| compound | symmetry | system | method | calculated energy band gap [eV] |
|---|---|---|---|---|
| C5H5NO | P41212 | at 6 GPa | MS1 | 3.4 |
| LaCrCl2F4 | I4/mmm | - | HSE06 | 4.2 |
| zinc nitride ZnN6 | C2 | - | HSE06 | 4.8 |
| strontium iron aluminum selenide SrFeAlSe4 | P4/nbm | - | rSCAN | 0.7 |